| Crystal | System | Theory | Remark | Net spin on all the In atoms [electrons] | Net spin on all the O atoms [electrons] |
|---|---|---|---|---|---|
| cubic indium(III) oxide | vacancy on the In sublattice, charge +1, spin 1, on the In site with 6 O at a mean 2.19 Å, about C1 symmetry | DD-PBE0 on HSE06 geometries | a lower, rearranged state exists; the state is in doubt | -0.02 | 2.02 |